When BaCaPdAl (R3m) is calculated with r²SCAN+rVV10, the G is 6.4 GPa, the Young's modulus E is 17.5 GPa, the Poisson ratio is 0.37, the crystal density is 3.89 g/cc, the bulk modulus is 22.0 GPa and the universal elastic anisotropy (AU) is 3.4.